Calculated properties

PBEsol run on MgZn4S3Se2 [R3m], +2.4% uniaxial strain along [1-100] finished: strain energy per atom = 2.942 meV per atom, tension-positive uniaxial stress = 1.882 GPa
r2SCAN+rVV10 run on GeBi2Te4 [R-3m, rhombohedral], -0.5% uniaxial strain along [0001] finished: strain energy per atom = 0.080 meV per atom, tension-positive uniaxial stress = -0.159 GPa
PET-OMat-S (machine-learned potential) run on La4SnGe3 [Cm, monoclinic], -3% biaxial strain in the (010) plane, other dimensions held finished: strain energy per atom = 24.02 meV per atom, ⟨σ_∥⟩ (tension positive) = -4.702 GPa
r2SCAN+rVV10 run on Sn3O4 [P21/c], +1.2% biaxial strain in the (100) plane finished: strain energy per atom = 2.465 meV per atom, ⟨σ_∥⟩ (tension positive) = 1.987 GPa
TM run on rutile HfO2 [P42/mnm], +1% biaxial strain in the (001) plane finished: strain energy per atom = 2.672 meV per atom, ⟨σ_∥⟩ (tension positive) = 3.687 GPa
PBEsol run on Cs2TiF4Cl2 [C2/m, monoclinic], +1.6% biaxial strain in the (001) plane finished: strain energy per atom = 0.849 meV per atom, ⟨σ_∥⟩ (tension positive) = 0.311 GPa
r²SCAN run on Sn3GeSi6 [R3m, rhombohedral], +1.12% shear strain between [0001] and [11-20] finished: strain energy per atom = 0.416 meV per atom, shear stress = 0.487 GPa
PET-OMat-S (machine-learned potential) run on Mg2ZnO3 [P4/nmm, tetragonal], +3% uniaxial strain along [100] finished: strain energy per atom = 6.257 meV per atom, tension-positive uniaxial stress = 6.708 GPa
bond-order (force field) run on zinc-blende CdTe [F-43m, cubic], +1.6% uniaxial strain along [110] finished: strain energy per atom = 1.163 meV per atom, tension-positive uniaxial stress = 0.682 GPa
optB88-vdW run on cubic BaZrO3 [Pm-3m, cubic], -1% uniaxial strain along [001] finished: strain energy per atom = 1.129 meV per atom, tension-positive uniaxial stress = -2.834 GPa
LDA run on 3R-WS2 [R3m, rhombohedral], +2.4% uniaxial strain along [11-20] finished: strain energy per atom = 7.065 meV per atom, tension-positive uniaxial stress = 5.452 GPa
PBEsol run on 3R-AgInO2, +2.4% uniaxial strain along [1-100] finished: strain energy per atom = 3.350 meV per atom, tension-positive uniaxial stress = 3.056 GPa
LDA run on antiperovskite Ca3SnO [Pm-3m], +2.25% biaxial strain in the (110) plane finished: strain energy per atom = 9.150 meV per atom, ⟨σ_∥⟩ (tension positive) = 3.242 GPa
LDA run on K2HgSiSe4 [I-42m, tetragonal], -1.2% uniaxial strain along [001] finished: strain energy per atom = 0.959 meV per atom, tension-positive uniaxial stress = -0.864 GPa
r2SCAN+D4 run on diamond (C), -2.4% uniaxial strain along [111] finished: strain energy per atom = 13.18 meV per atom, tension-positive uniaxial stress = -32.04 GPa
r²SCAN run on AlB2N3 [P6_3mc, hexagonal], -1.5% biaxial strain in the (0001) plane, other dimensions held finished: strain energy per atom = 8.389 meV per atom, ⟨σ_∥⟩ (tension positive) = -11.83 GPa
r2SCAN+D4 run on K4ZnSb2 [R-3m, rhombohedral], -1% biaxial strain in the (10-10) plane finished: strain energy per atom = 0.875 meV per atom, ⟨σ_∥⟩ (tension positive) = -0.337 GPa
PET-OMat-S (machine-learned potential) run on SnSiO4 [Cmmm, orthorhombic], +4.5% shear strain between [001] and [010] finished: strain energy per atom = 4.682 meV per atom, shear stress = 3.280 GPa
r²SCAN run on Sn2TaNbO7 [Cm], +3% uniaxial strain along [001], other dimensions held finished: strain energy per atom = 4.206 meV per atom, tension-positive uniaxial stress = 3.056 GPa
SevenNet-0 (machine-learned potential) run on BaVNiP2 [I-4m2, tetragonal], -0.8% biaxial strain in the (110) plane finished: strain energy per atom = 1.130 meV per atom, ⟨σ_∥⟩ (tension positive) = -1.194 GPa
LDA run on tetragonal AgInSe2, +1.5% biaxial strain in the (110) plane finished: strain energy per atom = 2.855 meV per atom, ⟨σ_∥⟩ (tension positive) = 1.127 GPa
HSE06 run on In7P6Sb [R3m, rhombohedral], +4.5% shear strain between [1-100] and [11-20] finished: strain energy per atom = 6.419 meV per atom, shear stress = 1.690 GPa
PET-MAD-S 1.6 (machine-learned potential) run on Ta2Nb2CN [P3m1], -1% biaxial strain in the (0001) plane finished: strain energy per atom = 3.399 meV per atom, ⟨σ_∥⟩ (tension positive) = -3.900 GPa
PBEsol run on AcLaTl2Se2S2 [P2/m, monoclinic], +1.5% shear strain between [010] and [100] finished: strain energy per atom = 0.522 meV per atom, shear stress = 0.365 GPa